First-principles data

When the (001) surface of SrLaAu3 [Cmcm] (9.1 Å film) is calculated with PET-MAD-S 1.6 (machine-learned potential), the surface energy is 0.88 J/m².

We ran PBEsol on Co5Ni3 [Cmmm] and found that its density of states within about 0.4 eV of the Fermi level is 1.117 states/eV per atom, its spin polarisation near the Fermi level is -65.99 % and its largest spin moment on one atom is 1.665 μB.